Simulation summary

With r2SCAN molecular dynamics, we obtain for the recoil ejection of Si(OH) from the surface of rearranged amorphous SiO₂ with OH (individual trajectory after a 25.65 eV surface-normal kick toward the vacuum on Si(OH) as a whole, linked to the slab by 3 Si–O bonds, its Si located 1.69 Å below the uppermost atom, 1.45 nm² cell at 0 K) (remark: a learned potential made the glass) a rise of the Si(OH) (at 55.2 fs) of 3.56 Å, a rise of the Si(OH) (at 66.03 fs) of 4.00 Å and a rise of the Si(OH) (at 80.16 fs) of 4.54 Å.